DFT results

* antipolar orthorhombic (Pbca) HfO2 with Y on 6.25% of the cation sites and compensating vacancies on 1.56% of the O sites, with the dopants filling adjacent cation planes in turn, normal to the polar phase's c axis, stress-free, Hf30Y2O63 cell: DFT (LDA) shortest pseudocubic lattice parameter 4.967 Å, length of the middle pseudocubic axis 5.028 Å, length of the longest pseudocubic cell edge 5.185 Å
* monoclinic ZrO2 (P21/c), Sc on Zr's site next to interstitial H, charge +1, spin 1/2, about C1 symmetry: r2SCAN on HSE06 geometries (remark: a lower, rearranged state exists) combined contribution of all hydrogen atoms to the net spin magnetisation 0.00 electrons, combined contribution of all oxygen atoms to the net spin magnetisation 1.05 electrons, combined contribution of all scandium atoms to the net spin magnetisation -0.01 electrons, combined contribution of all zirconium atoms to the net spin magnetisation -0.04 electrons
* Cl-substituted Zn$_{2}$SnO$_{4}$ (P$_{4122}$) (1.56% O-site substitution, [Cl] = 7.7×10²⁰ cm⁻³), periodic array of neutral dopants, site beside 3 Zn and 1 Sn, at the undoped r2SCAN lattice, no spin-orbit coupling: TASK on r2SCAN geometries (remark: the same calculation in HSE06 missed its lab check) calculated E$_{g}$(doped) − E$_{g}$(undoped), taken between host-like band edges -0.010 eV
* reaction AlH(CH3)2Cl* + RuCl3* → Ru(CH3)Cl3* + AlH(CH3)Cl* on the Al/Ru-terminated RuAl(110) surface: rev-vdW-DF2 (remark: this method puts whole depositions too far uphill) energy of reaction with all species adsorbed separately -1.19 eV
* an O dangling bond (backed by one Si) with added H near the interface of SiO2 on Si0.5Ge0.5(001) strained to Si, 5.5 Å into the amorphous SiO2 from interface 1: DFT-r2SCAN (remark: one site in one model; a lower structure may be missing; the same calculation in HSE06 missed its lab check) binding energy (BE) relative to gas-phase atomic H (E$_{F}$ − E$_{VBM}$ = 0 in Si$_{0.5}$Ge$_{0.5}$, positive means bound) 4.47 eV, energy released on binding a free H atom with the Fermi level in the middle of the Si$_{0.5}$Ge$_{0.5}$ band gap 4.26 eV, binding energy relative to an isolated H atom with the Fermi level at the conduction band minimum of Si$_{0.5}$Ge$_{0.5}$ (positive = bound) 4.05 eV
* WSe$_{2}$ (P6$_{3}$/mmc), 2H, relaxed (pure) shear in the (0001)[2$\bar{1}$$\bar{1}$0] system: r2SCAN+rVV10 lowest phonon frequency at 6.1% shear strain (small-supercell wavevectors, translational modes excluded, negative if imaginary) 0.40 THz
* NiAl (Pm-3m, No. 221), Bi at the Al position: optB86b-vdW on r2SCAN geometries (remark: not checked against measurements) dissolution energy of Bi with elemental bulk Bi and Al as reference states 3.41 eV
* EtCpH adsorbed on the Ir(100) surface, EtCpH: 1-ethylcyclopentadiene: detailed balance with unit sticking on RPBE//rev-vdW-DF2 (remark: the same calculation in rev-vdW-DF2 missed its lab check on binding energies) desorption rate constant at 200 °C, log10(k/s⁻¹) 5.8, desorption rate constant at 300 °C, log10(k/s⁻¹) 8.2, desorption rate constant at 400 °C, log10(k/s⁻¹) 9.8
* amorphous InGaZnO4 (cooled at 270 K/ps), mean spectrum of 8 random O atoms, defect-free, quenched sample 5, 1 eV broadening, energy scale calibrated to ZnO's measured peak: r2SCAN with a full core hole (remark: such values missed their lab check; a learned potential made the glass) O K-edge onset energy (σ = 0.25 Mb) 532.07 eV, O K-edge XAS intensity-weighted average energy (IWAE, 528–548 eV) 538.55 eV, photon energy of the 1st of 2 absorption maxima at the oxygen K edge 534.9 eV, E$_{peak}$ (O K-edge XAS, 2nd of 2 peaks) 539.7 eV
* α-cristobalite SiO2(101) with 4.9 single silanols per nm², surface O atom (bonded to H and Si, and to Ga of the adsorbate; level with the adsorbate-free surface's top heavy atom) beside the adsorbed product of the step O-Ga(NMe2)2* + H → O-Ga(NMe2)* + HNMe2 (earlier: Ga(NMe2)3 monomer binds at O-H and loses NMe2 as HNMe2), coverage 0.61 per nm²: HSE06 ΔSCF on r2SCAN+rVV10 geometries (remark: its lab check passed, but had no case like this; the product may have lower forms) O 1s BE (vs. E$_{vac}$ of the adsorbate-free surface, one-point calibration to experiment) 539.37 eV, XPS chemical shift of O 1s from the substrate component 1.41 eV
* the aqueous cleavage of the Si-Ge bond of Si(OH)3-GeH3 (a cluster model of SiGe) by OH⁻ with N(CH3)4⁺, 3 further explicit waters, etchant at 1 mol/L, its parts already together, associative path: r2SCAN-D4/SMD//B3LYP-D4 (remark: this method missed its lab check; the change with temperature is unreliable; ωB97M-V's barriers for Ge and SiGe are far above those from measured etch rates) log10 of the per-bond transition state theory rate in s⁻¹ at 80 °C with 1 M preformed etchant complex 3.7
* diamond cubic Si (Fd-3m), Ga on Si's site next to interstitial Ni, charge 0, spin 1/2, about Cs symmetry, nucleus: Si with 4 Si at 2.34 to 2.36 Å, 4.47 Å from the atom with the most spin, mean of 2 alike: DFT-HSE06 (remark: the isotropic part lacks core polarization) ²⁹Si A-tensor principal component of least magnitude -5.24 MHz, ²⁹Si hyperfine parameter A$_{2}$ (principal values ordered by magnitude) -5.93 MHz, ²⁹Si principal hyperfine coupling constant of largest magnitude -11.3 MHz
* aqueous reaction with reactants HF and Hf(OH)3(NHHfF3) and products HfF4 and Hf(OH)3(NH2), 1 M undissociated species in pure water, implicit solvent only: LC-ωPBE-D3(BJ)/SMD//B3LYP-D4 (remark: checked against only a few measurements; the continuum hydrates HF too weakly) reaction free energy at 25 °C -103.4 kJ/mol
* HO$_{2}$⁻ oxidation of the Si-Si bond in Si(OH)$_{3}$-Si(SiH$_{3}$)(GeH$_{3}$)$_{2}$, a cluster model of SiGe, in water, stepwise oxidation mechanism, 3 additional explicit waters, etchant concentration 1 mol/L: ωB97M-V/C-PCM//B3LYP-D4 (remark: this method missed its lab check) Gibbs free energy barrier at 25 °C (largest rise from the reactants or any preceding minimum) 33.8 kJ/mol, base-10 logarithm of the per-bond Eyring rate in s⁻¹ at 25 °C and an etchant concentration of 1 mol L⁻¹ 6.9
* 0.25 ML O(hcp)/Ru(0001)-(2×2), surface Ru atom (bonded to 9 Ru, and to O of the adsorbate; 1.1 Å below the adsorbate-free surface's top heavy atom) beside intact adsorbed WOCl4, surface coverage 0.99 nm⁻²: r2SCAN on r2SCAN+rVV10 geometries (remark: at best metastable, as a reacted form is lower) ground-state partial charge on Ru from Bader analysis 0.17 e, Bader charge of Ru with the core hole (hole charge included) -0.12 e
* amorphous HfO$_{2}$ on an amorphous SiO$_{2}$ substrate, O atom (bonded to 1 Si at 1.61 Å and 2 Hf at 2.16 to 2.22 Å; 3.9 Å from the defect's centre; 1.0 Å into the amorphous HfO2 from the interface) at an O vacancy with added H (charge -1; 1.5 Å into the amorphous HfO2 from the interface) in a stack: HSE06 ΔSCF (remark: atoms' shifts narrowly missed their lab check; one small model of the interface) O 1s binding energy shift relative to the average inside the defect-free amorphous HfO$_{2}$ 0.65 eV